Relaxed structures from a DFT study of these cases:
- Sn on Zn's site with added H near the interface of amorphous Al2O3 on ZnO(11-20)
- Sn on Zn's site near the interface of amorphous Al2O3 on ZnO(11-20)

They can include metastable forms and reference structures, such as a clean host or a free molecule. Learned potentials proposed many of the starting structures, and made any amorphous part.

A periodic cell (Al50HO139SnZn63, charge +1), relaxed in r2SCAN:
254
Lattice="11.2082 0 0 0 10.4233 0 0 0 24.4161" pbc="T T T"
Zn 7.535 2.704 0.254
O 3.932 7.171 0.508
O 9.628 1.745 0.585
Zn 3.812 5.172 0.616
O 7.549 10.063 0.606
Zn 9.537 10.21 0.592
O 7.536 4.617 0.689
O 3.765 2.094 0.842
Zn 1.845 2.63 0.786
O 1.852 4.637 0.759
O 9.457 7.295 0.842
Zn 1.989 7.936 0.774
Zn 7.625 7.952 0.837
O 1.982 9.836 0.784
Zn 3.729 0.09 0.933
Zn 9.286 5.266 0.936
O 6.697 2.099 2.187
Zn 10.311 2.536 2.246
Zn 6.618 5.213 2.24
Zn 4.809 7.82 2.246
Zn 6.707 0.148 2.306
O 4.711 4.662 2.279
O 4.859 9.807 2.33
O 10.363 9.785 2.342
Zn 1.009 10.418 2.329
O 1.002 1.98 2.374
Zn 4.859 2.7 2.392
O 10.382 4.532 2.366
O 1.104 7.194 2.414
O 6.66 7.21 2.353
Zn 10.462 7.831 2.434
Zn 1.005 5.244 2.465
Zn 9.446 -0.001 3.95
O 3.863 1.977 3.928
O 9.431 1.974 3.912
Zn 7.575 2.64 3.853
O 7.549 4.61 3.915
Zn 3.841 5.25 3.93
O 3.882 7.225 3.887
O 7.584 9.799 3.9
Zn 3.87 10.419 3.934
Zn 1.99 2.589 3.955
O 1.996 4.566 3.993
Zn 9.42 5.182 3.979
O 9.454 7.161 3.986
Zn 7.59 7.814 3.966
Zn 2.02 7.853 4.006
O 1.997 9.82 3.965
O 6.66 1.973 5.504
Zn 4.795 2.6 5.535
Zn 10.376 2.581 5.52
O 4.774 4.573 5.525
Zn 6.642 5.198 5.54
Zn 4.806 7.818 5.528
O 4.809 9.792 5.538
Zn 6.676 10.419 5.528
O 1.038 1.962 5.562
O 10.394 4.556 5.574
Zn 1.044 5.194 5.592
O 1.059 7.171 5.589
O 6.661 7.178 5.588
Zn 10.397 7.792 5.583
O 10.386 9.771 5.569
Zn 1.037 10.412 5.562
O 9.446 1.923 7.141
Zn 7.586 2.554 7.135
O 7.604 4.528 7.13
Zn 3.831 5.215 7.128
O 3.849 7.183 7.132
Zn 3.868 10.389 7.135
O 3.866 1.95 7.169
Zn 1.988 2.564 7.155
O 1.982 4.537 7.203
Zn 9.457 5.169 7.186
O 9.459 7.147 7.194
Zn 1.995 7.817 7.189
Zn 7.598 7.794 7.194
O 1.992 9.792 7.178
O 7.596 9.768 7.151
Zn 9.466 10.372 7.201
Zn 4.876 2.731 8.641
Zn 10.349 2.532 8.749
O 4.852 4.694 8.705
Zn 6.729 5.198 8.746
O 4.804 9.615 8.708
O 1.031 1.919 8.779
O 6.639 1.899 8.78
O 10.37 4.503 8.812
Zn 1.004 5.194 8.769
O 1.042 7.159 8.788
Zn 4.812 7.614 8.789
Zn 10.385 7.774 8.796
O 10.397 9.749 8.841
Zn 6.682 10.324 8.79
Zn 1.05 10.354 8.796
O 6.727 7.167 8.862
Zn 1.867 2.784 10.271
O 3.839 2.931 10.349
O 7.611 4.478 10.34
Sn 3.903 0.004 10.421
O 9.443 1.856 10.382
Zn 7.556 2.503 10.4
O 3.908 6.971 10.415
O 9.503 7.084 10.42
Zn 2.051 7.556 10.4
O 1.978 9.548 10.368
O 7.647 9.742 10.391
O 1.855 4.742 10.474
Zn 3.916 4.987 10.514
Zn 9.484 5.089 10.47
Zn 7.63 7.779 10.484
Zn 9.501 10.289 10.518
H 4.149 2.263 10.976
O 5.056 9.402 11.678
O 1.184 1.83 11.903
Zn 10.49 2.409 11.895
Zn 6.794 5.091 12.017
Zn 4.884 7.556 12.046
Zn 10.428 7.659 12.03
O 10.483 4.36 12.078
Zn 1.121 10.234 12.055
Zn 6.703 10.25 12.128
O 6.741 1.883 12.168
Zn 1.075 5.221 12.234
O 1.177 7.254 12.246
O 10.459 9.64 12.193
O 4.911 4.656 12.328
O 6.793 7.054 12.253
Zn 5.145 2.789 13.104
O 8.017 4.162 13.171
O 2.616 9.557 13.195
Al 2.039 2.533 13.311
O 2.444 4.248 13.321
O 9.282 6.552 13.255
O 8.008 9.319 13.26
O 9.364 1.538 13.415
O 3.576 1.702 13.426
Al 7.852 2.471 13.468
O 3.717 6.899 13.469
Al 2.276 7.882 13.529
Al 7.878 7.585 13.58
Al 9.67 4.845 13.655
Al 3.891 5.167 13.807
Al 9.59 9.98 13.905
Al 3.698 0.113 14.209
O 0.256 5.522 14.346
O 0.68 2.838 14.357
O 5.36 10.171 14.488
O 11.158 0.279 14.6
O 6.795 2.028 14.815
Al 10.467 1.958 14.843
O 9.978 8.4 14.832
O 4.883 4.046 14.853
O 9.563 3.675 15.058
Al 11.154 7.074 15.096
O 1.386 8.138 15.081
Al 1.313 4.288 15.34
O 7.565 7.36 15.339
Al 6.768 0.261 15.367
O 8.557 0.014 15.526
O 2.89 5.51 15.583
O 2.593 0.286 15.682
Al 1.006 9.845 15.708
Al 6.198 3.202 16.018
O 2.44 3.019 16.128
O 6.838 4.871 16.267
O 5.014 7.704 16.326
Al 9.027 7.852 16.266
Al 3.803 4.082 16.358
Al 6.38 6.572 16.429
O 10.194 1.829 16.605
O 10.331 6.692 16.607
Al 9.964 3.579 16.793
O 0.325 4.413 16.845
Al 3.175 1.53 16.976
O 4.719 2.611 16.965
Al 3.499 6.728 16.965
O 6.345 0.072 17.066
Al 9.475 0.218 17.096
O 11.143 9.762 17.203
O 7.333 2.759 17.365
O 4.527 5.331 17.505
O 1.782 6.76 17.681
O 8.75 8.819 17.686
Al 5.049 9.126 17.657
O 3.931 0.048 17.885
Al 7.434 4.613 17.945
Al 0.19 5.911 17.963
O 7.227 6.601 18.015
O 9.2 4.462 18.148
Al 7.037 1.266 18.238
O 3.903 7.873 18.403
O 2.142 1.554 18.511
O 8.689 0.751 18.622
O 2.805 4.117 18.937
Al 7.626 8.113 18.884
Al 11.123 9.037 18.858
Al 1.332 3.042 19.149
Al 4.515 4.507 19.104
O 10.717 7.307 19.106
Al 2.374 7.611 19.127
O 6.272 4.179 19.247
O 6.168 9.113 19.152
Al 2.842 0.101 19.255
O 1.653 9.203 19.297
O 10.868 2.392 19.362
O 0.399 4.749 19.381
Al 9.982 3.962 19.746
O 6.298 1.483 19.921
Al 9.695 1.27 20.099
O 10.403 9.955 20.178
O 8.654 2.792 20.305
Al 6.985 3.141 20.542
O 2.189 6.626 20.487
O 8.188 7.748 20.499
Al 5.75 10.264 20.467
Al 9.828 6.97 20.639
Al 2.342 4.798 20.721
O 3.947 10.287 20.679
O 4.205 4.74 20.836
O 1.74 3.053 20.922
O 9.499 5.245 20.908
O 6.894 4.397 21.815
O 11.051 7.674 21.755
O 6.671 9.66 21.846
O 1.393 0.147 22.01
O 10.14 1.163 21.967
Al 10.885 9.909 21.952
Al 5.31 5.093 22.146
O 5.475 6.853 22.143
Al 1.614 7.113 22.143
Al 7.119 7.795 22.126
Al 1.643 1.949 22.231
O 1.834 5.293 22.393
Al 3.15 10.111 22.357
Al 8.669 4.951 22.511
O 2.947 8.274 22.53
O 3.307 1.572 22.722
O 8.493 6.801 22.782
O 8.797 3.304 23.095
Al 10.113 2.254 23.373
Al 4.588 7.926 23.41
O 10.153 9.231 23.442
O 0.668 2.714 23.524
O 4.635 4.175 23.523
O 6.128 1.58 23.623
O 10.302 5.335 23.603
Al 10.213 7.38 23.563
O 4.524 9.811 23.583
Al 6.365 10.17 23.615
Al 4.556 2.398 23.677
Al 0.841 5.138 23.798
O 6.398 8.252 23.811
O 0.866 7.022 23.913

A periodic cell (Al50HO139SnZn63, charge +1), relaxed in r2SCAN:
254
Lattice="11.2082 0 0 0 10.4233 0 0 0 24.4161" pbc="T T T"
Zn 7.528 2.704 0.252
O 3.931 7.169 0.51
O 9.636 1.742 0.59
Zn 3.814 5.17 0.616
O 7.55 10.06 0.604
Zn 9.538 10.208 0.59
O 7.537 4.609 0.707
Zn 1.846 2.628 0.791
O 1.854 4.634 0.761
O 9.458 7.288 0.841
Zn 1.987 7.931 0.77
Zn 7.625 7.943 0.829
O 1.984 9.832 0.797
Zn 3.731 0.089 0.932
O 3.766 2.093 0.85
Zn 9.289 5.258 0.93
O 6.696 2.094 2.199
Zn 10.313 2.534 2.249
Zn 6.617 5.213 2.249
Zn 4.81 7.818 2.241
Zn 6.71 0.143 2.302
O 4.71 4.66 2.284
O 4.86 9.806 2.335
O 10.364 9.782 2.344
Zn 1.009 10.417 2.335
O 1.005 1.979 2.384
Zn 4.86 2.697 2.398
O 10.384 4.53 2.369
O 1.105 7.192 2.418
O 6.66 7.209 2.353
Zn 10.463 7.827 2.428
Zn 1.008 5.241 2.464
Zn 9.45 -0.001 3.948
O 3.866 1.978 3.943
O 9.437 1.974 3.922
Zn 7.579 2.639 3.857
O 7.552 4.609 3.923
Zn 3.841 5.248 3.933
O 3.883 7.223 3.886
O 7.587 9.798 3.902
Zn 3.871 10.42 3.931
Zn 1.991 2.59 3.965
O 1.995 4.566 4.001
Zn 9.424 5.181 3.979
O 9.456 7.16 3.986
Zn 7.593 7.813 3.961
Zn 2.022 7.851 4.006
O 1.999 9.819 3.974
O 6.665 1.974 5.515
Zn 4.8 2.599 5.548
Zn 10.384 2.583 5.528
O 4.776 4.572 5.533
Zn 6.645 5.2 5.544
Zn 4.808 7.817 5.52
O 4.811 9.793 5.542
Zn 6.678 10.421 5.523
O 1.047 1.963 5.582
O 10.396 4.558 5.579
Zn 1.046 5.196 5.6
O 1.063 7.174 5.596
O 6.663 7.18 5.588
Zn 10.401 7.793 5.578
O 10.391 9.773 5.573
Zn 1.042 10.414 5.567
Zn 7.596 2.558 7.141
O 7.607 4.531 7.135
Zn 3.826 5.209 7.128
O 3.844 7.179 7.122
Zn 3.872 10.39 7.128
O 9.457 1.929 7.156
O 3.88 1.954 7.198
Zn 1.994 2.563 7.179
O 1.98 4.536 7.215
Zn 9.463 5.17 7.193
O 9.466 7.149 7.191
Zn 1.993 7.821 7.196
Zn 7.607 7.797 7.188
O 1.994 9.801 7.195
O 7.596 9.773 7.152
Zn 9.464 10.379 7.194
Zn 4.885 2.749 8.674
O 4.843 4.72 8.724
O 4.83 9.58 8.711
O 1.043 1.935 8.816
O 6.651 1.917 8.797
Zn 10.354 2.535 8.772
O 10.373 4.507 8.822
Zn 1.009 5.191 8.787
Zn 6.736 5.194 8.75
O 1.05 7.157 8.797
Zn 4.824 7.58 8.762
Zn 10.393 7.773 8.792
O 10.364 9.751 8.849
Zn 6.689 10.349 8.779
Zn 1.008 10.369 8.791
O 6.739 7.164 8.854
Sn 3.828 0.067 10.283
Zn 1.887 2.79 10.325
O 9.45 1.85 10.402
Zn 7.57 2.523 10.426
O 3.867 2.95 10.391
O 7.609 4.499 10.353
O 3.928 7.047 10.432
O 9.504 7.086 10.407
Zn 2.037 7.559 10.425
O 1.953 9.554 10.351
O 7.577 9.74 10.414
O 1.876 4.758 10.492
Zn 3.921 5.028 10.537
Zn 9.49 5.089 10.486
Zn 7.647 7.769 10.473
Zn 9.462 10.283 10.532
H 4.181 2.386 11.107
O 1.222 1.818 11.944
Zn 10.522 2.387 11.922
O 4.846 9.654 11.923
Zn 6.791 5.136 12.025
Zn 4.869 7.646 12.045
Zn 10.421 7.643 12.037
O 10.482 4.342 12.078
Zn 1.093 10.236 12.053
O 6.752 1.901 12.18
O 6.748 7.118 12.24
O 1.164 7.227 12.249
O 10.454 9.626 12.17
Zn 6.737 10.276 12.161
O 4.903 4.713 12.334
Zn 1.082 5.181 12.266
Zn 5.19 2.871 13.152
O 7.995 4.173 13.17
O 9.235 6.523 13.194
O 8.051 9.297 13.213
O 2.553 9.542 13.185
O 3.681 1.651 13.262
O 9.362 1.531 13.41
Al 2.1 2.448 13.403
O 2.456 4.202 13.365
Al 7.868 2.483 13.489
O 3.703 6.936 13.454
Al 4.079 10.357 13.516
Al 9.657 4.838 13.647
Al 7.875 7.586 13.58
Al 2.233 7.878 13.554
Al 3.874 5.199 13.824
Al 9.599 9.952 13.902
O 0.667 2.813 14.347
O 0.237 5.52 14.338
O 5.537 10.104 14.383
O 11.135 0.244 14.594
Al 10.467 1.925 14.845
O 6.798 2.039 14.829
O 4.891 4.062 14.845
O 9.946 8.346 14.804
O 9.549 3.659 15.044
Al 11.154 7.065 15.125
O 1.364 8.129 15.096
Al 1.307 4.274 15.314
O 7.551 7.336 15.33
Al 6.807 0.276 15.38
O 8.573 10.421 15.514
O 2.906 5.541 15.565
Al 1.025 9.868 15.726
O 2.496 0.331 15.766
Al 6.192 3.196 16.045
O 2.455 3.039 16.065
O 6.837 4.861 16.276
O 5.018 7.713 16.322
Al 9.008 7.834 16.264
Al 3.802 4.096 16.354
Al 6.365 6.56 16.437
O 10.182 1.82 16.605
O 10.313 6.677 16.619
Al 9.963 3.572 16.781
O 0.326 4.409 16.827
Al 3.151 1.502 16.93
O 4.706 2.634 16.972
Al 3.495 6.748 16.957
O 6.344 0.08 17.055
Al 9.471 0.201 17.101
O 11.106 9.737 17.206
O 7.332 2.75 17.38
O 4.527 5.347 17.499
Al 5.04 9.137 17.648
O 1.776 6.76 17.679
O 8.711 8.81 17.67
O 3.966 0.075 17.914
Al 7.437 4.61 17.951
Al 0.189 5.905 17.963
O 7.222 6.588 18.02
O 9.203 4.452 18.142
Al 7.032 1.257 18.248
O 3.894 7.884 18.394
O 2.147 1.572 18.51
O 8.685 0.738 18.628
O 2.797 4.134 18.929
Al 7.612 8.105 18.883
Al 11.128 9.041 18.864
Al 1.334 3.041 19.15
Al 4.512 4.502 19.091
O 10.716 7.311 19.107
Al 2.369 7.619 19.123
O 6.163 9.114 19.147
Al 2.844 0.119 19.246
O 6.27 4.178 19.247
O 1.654 9.214 19.297
O 10.868 2.388 19.372
O 0.393 4.746 19.376
Al 9.979 3.956 19.743
O 6.294 1.48 19.928
Al 9.691 1.266 20.101
O 10.401 9.952 20.189
O 8.65 2.789 20.307
Al 6.979 3.137 20.539
O 2.187 6.633 20.485
O 8.181 7.743 20.499
Al 5.736 10.261 20.462
Al 9.825 6.968 20.633
Al 2.345 4.803 20.713
O 3.937 10.29 20.688
O 4.205 4.737 20.828
O 1.744 3.06 20.922
O 9.493 5.242 20.903
O 6.891 4.393 21.815
O 11.045 7.658 21.761
O 6.66 9.656 21.844
O 1.387 0.154 22.025
O 10.134 1.166 21.975
Al 10.881 9.916 21.959
Al 5.305 5.09 22.14
O 5.468 6.851 22.144
Al 1.611 7.11 22.142
Al 7.114 7.792 22.123
Al 1.642 1.958 22.232
O 1.84 5.293 22.391
Al 3.143 10.112 22.357
Al 8.663 4.949 22.503
O 2.94 8.274 22.537
O 3.302 1.575 22.732
O 8.484 6.794 22.786
O 8.791 3.307 23.105
Al 10.111 2.259 23.377
Al 4.583 7.925 23.409
O 10.154 9.226 23.445
O 0.666 2.731 23.525
O 4.635 4.175 23.524
O 6.125 1.577 23.632
O 10.302 5.33 23.598
Al 10.214 7.372 23.558
O 4.52 9.811 23.586
Al 6.362 10.166 23.613
Al 4.554 2.399 23.682
Al 0.842 5.125 23.792
O 6.393 8.25 23.812
O 0.865 7.013 23.916

A periodic cell (Al50HO139SnZn63, charge +3), relaxed in r2SCAN:
254
Lattice="11.2082 0 0 0 10.4233 0 0 0 24.4161" pbc="T T T"
Zn 7.537 2.683 0.225
O 3.932 7.149 0.496
O 9.636 1.73 0.567
Zn 3.817 5.149 0.608
O 7.553 10.039 0.605
Zn 9.538 10.196 0.576
O 1.855 4.614 0.746
O 7.549 4.572 0.719
O 3.764 2.073 0.834
Zn 1.844 2.606 0.763
O 9.455 7.269 0.835
Zn 1.987 7.907 0.756
Zn 7.623 7.922 0.824
O 1.991 9.804 0.792
Zn 3.735 0.068 0.906
Zn 9.296 5.239 0.922
O 6.68 2.064 2.205
Zn 10.304 2.516 2.227
Zn 6.612 5.185 2.24
Zn 4.802 7.788 2.223
Zn 6.701 0.117 2.291
O 4.702 4.639 2.295
O 6.652 7.18 2.35
O 4.854 9.776 2.324
O 10.361 9.76 2.337
Zn 1.003 10.396 2.309
O 0.997 1.957 2.358
Zn 4.85 2.673 2.379
O 10.384 4.507 2.373
Zn 1.011 5.213 2.444
O 1.097 7.164 2.409
Zn 10.457 7.805 2.415
Zn 7.568 2.615 3.84
O 3.854 1.957 3.942
O 9.423 1.951 3.907
Zn 1.979 2.565 3.927
O 7.543 4.583 3.937
Zn 3.835 5.219 3.939
O 3.871 7.193 3.887
Zn 7.583 7.791 3.945
O 7.576 9.774 3.905
Zn 3.864 10.397 3.898
Zn 9.437 10.401 3.922
O 1.99 4.54 4.003
Zn 9.416 5.157 3.964
O 9.444 7.136 3.981
Zn 2.011 7.83 3.98
O 1.995 9.795 3.966
O 6.646 1.956 5.525
Zn 4.794 2.6 5.516
Zn 10.366 2.564 5.495
Zn 6.64 5.192 5.531
Zn 4.793 7.789 5.494
O 4.794 9.763 5.536
Zn 1.021 10.386 5.529
Zn 6.659 10.403 5.502
O 1.026 1.935 5.553
O 10.378 4.537 5.593
O 4.766 4.571 5.588
Zn 1.025 5.184 5.571
O 1.05 7.158 5.593
O 6.645 7.166 5.593
Zn 10.384 7.774 5.556
O 10.375 9.752 5.568
Zn 3.814 0.012 7.039
O 9.434 1.921 7.144
Zn 1.963 2.592 7.104
Zn 7.585 2.567 7.115
O 3.84 1.974 7.185
O 7.563 4.539 7.174
O 1.978 4.551 7.211
Zn 3.832 5.165 7.184
Zn 9.441 5.152 7.189
O 3.849 7.143 7.157
O 9.443 7.127 7.185
Zn 1.983 7.782 7.171
Zn 7.596 7.775 7.172
O 7.569 9.749 7.152
O 1.985 9.76 7.189
Zn 9.434 10.371 7.157
O 1.017 1.95 8.743
Zn 4.866 2.589 8.684
Zn 10.325 2.551 8.739
Zn 4.857 7.697 8.676
O 4.805 9.789 8.692
Zn 0.944 10.411 8.685
O 6.671 1.94 8.82
O 10.383 4.517 8.839
Zn 1.026 5.145 8.791
Zn 6.672 5.166 8.771
O 1.032 7.121 8.805
Zn 10.363 7.76 8.763
O 10.348 9.733 8.823
Zn 6.75 10.394 8.775
O 4.757 4.554 8.903
O 6.684 7.146 8.87
O 3.784 1.665 10.331
Zn 1.897 2.624 10.281
O 9.456 1.857 10.387
Zn 7.593 2.561 10.432
O 7.596 4.528 10.361
O 9.492 7.102 10.403
Zn 1.886 7.651 10.405
O 3.862 7.732 10.428
O 1.846 9.746 10.365
O 7.619 9.734 10.392
Sn 3.819 9.918 10.412
O 2.016 4.587 10.463
Zn 9.472 5.115 10.473
Zn 7.633 7.77 10.47
Zn 9.495 10.29 10.508
Zn 3.922 4.881 10.607
H 4.09 1.859 11.236
O 1.186 1.854 11.948
Zn 10.487 2.433 11.905
O 5.035 9.755 11.904
Zn 6.785 5.131 12.042
Zn 10.39 7.66 12.038
O 10.494 4.387 12.065
Zn 6.836 10.38 12.12
O 6.789 1.961 12.19
Zn 1.081 5.184 12.22
O 1.162 7.222 12.201
Zn 4.946 7.798 12.198
O 10.422 9.627 12.191
Zn 1.03 10.304 12.189
O 4.876 4.639 12.256
O 6.752 7.107 12.263
O 2.63 9.534 13.101
Zn 5.217 2.767 13.245
O 8.019 4.218 13.176
O 9.253 6.561 13.218
O 3.602 1.693 13.327
O 2.453 4.257 13.287
O 8 9.33 13.262
O 9.377 1.553 13.403
Al 2.059 2.542 13.367
O 3.713 6.915 13.397
Al 7.903 2.532 13.521
Al 2.25 7.872 13.497
Al 7.874 7.602 13.601
Al 9.683 4.873 13.665
Al 3.875 5.188 13.805
Al 9.573 9.973 13.932
Al 3.726 0.101 14.139
O 0.659 2.87 14.343
O 0.246 5.546 14.339
O 5.359 10.173 14.538
O 11.181 0.27 14.551
Al 10.475 1.953 14.838
O 6.78 2.051 14.807
O 4.908 4.084 14.808
O 9.947 8.383 14.842
O 9.542 3.662 15.048
O 1.381 8.159 15.037
Al 11.159 7.091 15.126
Al 1.306 4.302 15.344
O 7.549 7.338 15.337
Al 6.775 0.276 15.387
O 8.569 0.053 15.506
O 2.902 5.526 15.544
O 2.598 0.304 15.593
Al 1.018 9.861 15.704
O 2.478 3.017 16.019
Al 6.233 3.202 16.06
Al 3.816 4.096 16.342
O 6.86 4.862 16.275
O 5.014 7.71 16.299
Al 9.004 7.798 16.292
Al 6.357 6.552 16.441
O 10.222 1.814 16.591
O 10.333 6.67 16.613
Al 9.97 3.559 16.799
O 0.337 4.399 16.84
Al 3.194 1.524 16.926
O 4.729 2.623 16.925
Al 3.513 6.748 16.96
O 6.368 0.09 17.078
Al 9.483 0.201 17.097
O 11.158 9.753 17.18
O 7.375 2.751 17.371
O 4.562 5.35 17.466
Al 5.063 9.132 17.646
O 1.794 6.768 17.657
O 8.753 8.831 17.664
O 3.923 0.039 17.822
Al 7.469 4.629 17.957
Al 0.206 5.906 17.976
O 7.261 6.614 17.994
O 9.232 4.47 18.145
Al 7.072 1.265 18.26
O 2.15 1.555 18.441
O 3.923 7.871 18.393
O 8.718 0.744 18.621
O 2.832 4.11 18.86
Al 7.638 8.129 18.884
Al 11.145 9.034 18.852
Al 1.356 3.032 19.12
Al 4.532 4.517 19.085
O 10.73 7.305 19.094
Al 2.392 7.617 19.119
O 6.176 9.12 19.141
Al 2.855 0.112 19.218
O 6.288 4.181 19.229
O 10.888 2.39 19.346
O 1.672 9.21 19.267
O 0.437 4.742 19.382
Al 10.008 3.956 19.749
O 6.313 1.484 19.921
Al 9.72 1.265 20.099
O 10.423 9.949 20.166
O 8.671 2.792 20.288
Al 7.001 3.142 20.538
O 2.194 6.624 20.466
O 8.198 7.747 20.489
Al 5.759 10.264 20.467
Al 9.836 6.973 20.634
O 3.952 10.293 20.646
Al 2.337 4.796 20.691
O 4.202 4.739 20.808
O 1.787 3.032 20.879
O 9.517 5.244 20.895
O 11.062 7.676 21.744
O 6.898 4.397 21.802
O 6.675 9.648 21.84
Al 10.897 9.892 21.947
O 1.401 0.143 21.996
O 10.15 1.151 21.955
Al 5.306 5.084 22.128
O 5.476 6.844 22.127
Al 1.618 7.1 22.13
Al 7.121 7.783 22.119
Al 1.658 1.946 22.206
Al 3.155 10.101 22.333
O 1.829 5.277 22.364
Al 8.679 4.944 22.494
O 2.95 8.264 22.514
O 3.316 1.56 22.711
O 8.5 6.79 22.77
O 8.796 3.294 23.077
Al 10.118 2.247 23.355
Al 4.588 7.911 23.395
O 10.165 9.217 23.44
O 0.675 2.725 23.493
O 4.639 4.163 23.511
O 6.134 1.563 23.628
O 10.302 5.315 23.593
Al 10.22 7.365 23.556
O 4.527 9.797 23.567
Al 6.37 10.151 23.61
Al 4.561 2.385 23.668
Al 0.844 5.103 23.773
O 6.397 8.234 23.806
O 0.869 6.994 23.899
